Formula  Space group  Case  Theory  Remark  Electron effective mass [electron masses]
copper aluminum telluride  Fdd2  -  r2SCAN  -  0.14
As2 Au1 Cs5  R-3m  -  r2SCAN  -  0.47
Ag4 S6 Se1 Te1  P1  -  TPSS  -  0.49
Ca1 O6 Sr1 Ti2  I-42m  -  HSE06  -  0.74
Cs1 Na2 S4 Ta1  I-42m  -  mTASK  -  1.50
boron antimonide  P4<sub>2</sub>/mnm  -  TASK  -  0.35
Cd5HgS3Te3  Cm  -  optPBE-vdW  doubtful: the gap is so narrow that the bands may be inverted  0.05
ordered GeS<sub>0.25</sub>Se<sub>0.75</sub>  P2<sub>1</sub>/m  2D slab, 3 monolayers  LDA  -  0.19
wurtzite aluminum nitride  -  -  r2SCAN  -  0.31
Ag1 O6 Sb1 Sr2  I4/m  -  PBEsol  -  1.10
Ag1 In1 O8 S1 Se1  Cm  -  HSE06  -  0.48
orthorhombic silicon diphosphide  Pnma  2D slab, 2 monolayers  r2SCAN+D3(BJ)  -  0.26
TlHfS2Cl  P21/m  -  r2SCAN  doubtful  0.86
ScTlGeBr6  P312  -  HSE06  -  2.65
Mg1 Pb3 S5 Sn1  R3m  -  BLYP  -  0.28
Br3 Cl1 Ge4 O4 Zn2  P1  -  r2SCAN+rVV10  -  0.50